Ag2 Pt1 Ti1 (#11)
functional: BEEF-vdW
density of electronic states g(E) within roughly 0.2 eV on either side of the Fermi level: 0.546 states/eV per atom

Nb2 P4 Si4 Ta1 W1 (#107)
functional: PBEsol+DMFT
largest paramagnetic-state d-shell local moment at long times: 0.076 μB
largest equal-time local magnetic moment of any d shell: 1.696 μB
mass enhancement m*/m: 1.017

Fe5 Ge1 Nb4 (#123)
functional: PBEsol+DMFT
largest paramagnetic-state d-shell local moment at long times: 1.079 μB
largest equal-time local magnetic moment of any d shell: 1.989 μB
mass enhancement m*/m: 2.519

Fe2 Sc2 Ta1 (#65)
functional: PBEsol
remark: without LO-TO splitting
highest phonon wavenumber at q = 0 (without LO–TO splitting): 266 cm-1

C₅H₅F₃Zr (#11), at 1.5 GPa
functional: rVV10
average volume per atom: 10 Å^3/atom

Mg3 S1 Te2 (#156)
functional: r2SCAN
bulk modulus K: 42 GPa

Co1 Si1 Ti1 (#62)
functional: LAK
density of electronic states g(E) within roughly 0.4 eV on either side of the Fermi level: 0.682 states/eV per atom

Ag2 Br5 Hf1 I1 (#107)
functional: r2SCAN+rVV10
electron band mass: 0.39 m₀